First-principles data

Crystal & Space group & Case & Method & Density of states N(E) averaged over approximately EF ± 0.4 eV [states/eV per atom] \\
\hline
Ag2Mg4Ca & P4_2/mnm, tetragonal & neutral N in an interstitial position (N_i), cell size N_atoms = 28 & optPBE-vdW & 0.413 \\
Au5MgAs & P4/mmm, tetragonal & - & LDA & 0.368 \\